## gaseous ZrCp2Cl, name: chlorobis(cyclopentadienyl)zirconium
ωB97M-V//ωB97X-D3(BJ) results
Zr 4d contribution to the orbital from which the electron is removed in vertical ionisation: 77 %
C 2p contribution to the orbital from which the electron is removed in vertical ionisation: 10 %
Zr 5s contribution to the orbital from which the electron is removed in vertical ionisation: 9 %
root-mean-square (RMS) radius of the orbital from which the electron is removed in vertical ionization: 1.6 Å